We ran r²SCAN+rVV10 on melt-quenched amorphous Hf0.53W0.28Ge0.12Ti0.07O2.28 (remark: a learned potential made the glass; the cells have voids) and found that its electronic dielectric constant is 3.84 and its static dielectric constant is 15.5.